First-principles data

Crystal & System & Method & Remark & Result \\
\hline
Si(001)-2×1 with adsorbed H on all spectator sites & band of the bend of SiH bonded to three Si (the higher in wavenumber of 2 such; one mode per cell) at the reacting site after the step BH3(g) → BH2* + H* (at neighbouring atoms of two dimers in one row (bare Si and bare Si)), cell area 2.4 nm² & DFT-PBEsol & not checked against measurements; the product may have lower forms; rough, from few k-points & IR intensity per cell summed over both in-plane directions 540 km/mol \\
α-cristobalite SiO2(101) with 4.9 single silanols per nm² & band of the O-H stretch of weakly hydrogen-bonded OH bonded to Hf and Si (mixed with the O-H stretch of hydrogen-bonded OH bonded to Si; one mode per cell) at the reacting site after the step O-HfCl3* + Me2NNH2 → O-HfCl2(NHNMe2)* + HCl (earlier: HfCl4 binds at O-H and loses Cl as HCl), 1.6 nm² cell & DFT-PBEsol & not checked against measurements; the product may have lower forms; rough, from few k-points & IR intensity per cell summed over both in-plane directions 140 km/mol \\
amorphous InGaZnO4 with 6.9 OH/nm² & band of the bend of OH bonded to Ga (one mode per cell) at the reacting site before the step O-H* + SiH3(NiPr2) → O-SiH3* + HNiPr2, cell area 1.2 nm² & rev-vdW-DF2 & not checked against measurements; one small patch, and a learned potential made the glass & IR intensity per cell with the field normal to the surface 13 km/mol \\
clean Ru(0001) & band of the symmetric C-H stretch of CH3 bonded to N (4 modes per cell) at the reacting site after the step Ti(NMe2)4 → Ti(NMe2)3* + NMe2*, cell area 1.0 nm² & r2SCAN+rVV10 & not checked against measurements; the product may have lower forms & IR intensity per cell with the field normal to the surface 87 km/mol \\